Q: What does rev-vdW-DF2 give for graphite (C) (P63/mmc, No. 194) (starting from the P63/mmc structure)?
A: The energy difference ΔE relative to the diamond-type (A4) structure is -41.38 meV/atom.

Q: What does r2SCAN+D3(BJ) give for lonsdaleite Ge (2H diamond input geometry)?
A: The energy difference ΔE relative to the diamond-type (A4) structure is 19.02 meV/atom.